PET-OMat-S (machine-learned potential) gives a rocksalt NiH(110) slab (5.3 Å film) a surface energy γ of 1.46 J/m^2. GGA-PBE predicts that K<sub>2</sub>TaNbO<sub>6</sub> in P4/mmm, #123 has a unit-cell parameter a of 4.025 angstrom and a c-axis lattice parameter of 8.051 angstrom.